Calculated properties

When tetragonal TaRh (space group P4/mmm, no. 123) is calculated with r2SCAN, the ΔE_f is -0.50 eV atom⁻¹.
When SrV6O15 (space group P1) is calculated with r2SCAN+U, the ΔE_f is -2.51 eV atom⁻¹.
When monoclinic LaTaO4 (space group P2/c, no. 13) is calculated with r2SCAN, the ΔE_f is -3.52 eV atom⁻¹.
We ran r2SCAN on orthorhombic CaCu2Ga5 (space group Immm, no. 71) and found that its ΔE_f is -0.28 eV atom⁻¹.
When tetragonal Mn9CoAl10 (space group P4/m, no. 83) is calculated with r2SCAN, the ΔE_f is -0.32 eV atom⁻¹.
When Ti4Ir2N3 (space group P-3m1) is calculated with r2SCAN, the ΔE_f is -1.46 eV atom⁻¹.
We ran r2SCAN on YPtIn (space group P-62m) and found that its ΔE_f is -1.13 eV atom⁻¹.
When ScHf6TiN10 (space group P-1) is calculated with r2SCAN, the ΔE_f is -1.84 eV atom⁻¹.
We ran r2SCAN+D4 on monoclinic HfTe6 (space group C2/m, no. 12) and found that its ΔE_f is -0.43 eV atom⁻¹.
When Li4Ca3Si2N6 (space group C2/m) is calculated with r2SCAN+rVV10, the ΔE_f is -1.21 eV atom⁻¹.
We ran r2SCAN on scheelite-type NaBiW2O8 (space group I-4, no. 82) and found that its ΔE_f is -2.16 eV atom⁻¹.
When tetragonal LaNiB (space group P4/nmm, no. 129) is calculated with r2SCAN, the ΔE_f is -0.38 eV atom⁻¹.
We ran r2SCAN+U on triclinic CuMn2AlO6 (space group P-1, no. 2) and found that its ΔE_f is -2.02 eV atom⁻¹.
When rhombohedral Fe2Co2NiAl5 (space group R3m, no. 160) is calculated with r2SCAN, the ΔE_f is -0.39 eV atom⁻¹.
When monoclinic Li2MgAl2S5 (space group P21, no. 4) is calculated with r2SCAN, the ΔE_f is -1.50 eV atom⁻¹.
We ran r2SCAN on cubic ScMg7 (space group P-43m, no. 215) and found that its ΔE_f is 0.00 eV atom⁻¹.
We ran r2SCAN on LiSrCaMg2ScN4 (space group P21/m) and found that its ΔE_f is -1.07 eV atom⁻¹.
When rhombohedral Ba2CaB2N4 (space group R-3m, no. 166) is calculated with HSE06, the ΔE_f is -1.10 eV atom⁻¹.
We ran r2SCAN+D4 on rhombohedral TbGeSe3 (space group R-3, no. 148) and found that its ΔE_f is -1.21 eV atom⁻¹.
When trigonal La5Ge2As2 (space group P-3m1, no. 164) is calculated with r2SCAN+D4, the ΔE_f is -1.19 eV atom⁻¹.
We ran r2SCAN on monoclinic BiV3O9 (space group P21, no. 4) and found that its ΔE_f is -2.28 eV atom⁻¹.
We ran r2SCAN on orthorhombic ZrTaO3F3 (space group Pnma, no. 62) and found that its ΔE_f is -3.59 eV atom⁻¹.
When trigonal Mg3Ga2W4O18 (space group P321, no. 150) (spin polarization neglected) is calculated with r2SCAN, the ΔE_f is -2.40 eV atom⁻¹.
When trigonal Mn3Co12Ir17B (space group P3m1, no. 156) is calculated with r2SCAN, the ΔE_f is -0.04 eV atom⁻¹.
When tetragonal Cr5Al8 (space group I4/m, no. 87) is calculated with r2SCAN, the ΔE_f is -0.11 eV atom⁻¹. Measurements on Cr5Al8 (γ2, R3m) find a formation enthalpy of -197 kJ/mol.
We ran r2SCAN+rVV10 on trigonal Ta8W (space group P-31m, no. 162) and found that its ΔE_f is -0.02 eV atom⁻¹.
When triclinic PdIn7V7O28(SO4) (space group P1, no. 1) is calculated with PBEsol, the ΔE_f is -1.95 eV atom⁻¹.
When triclinic BiSbClF7 (space group P-1, no. 2) is calculated with HSE06, the ΔE_f is -2.20 eV atom⁻¹.
We ran r2SCAN on tetragonal CoGeO4 (space group I41md, no. 109) and found that its ΔE_f is -1.43 eV atom⁻¹.
We ran r2SCAN+rVV10 on trigonal Zn2InAsTe2 (space group P3m1, no. 156) and found that its ΔE_f is -0.47 eV atom⁻¹.
When CuPd7S8 (space group P2/m) is calculated with r2SCAN, the ΔE_f is -0.43 eV atom⁻¹.
When monoclinic Hf3CoSi3 (space group C2/m, no. 12) is calculated with r2SCAN, the ΔE_f is -0.84 eV atom⁻¹.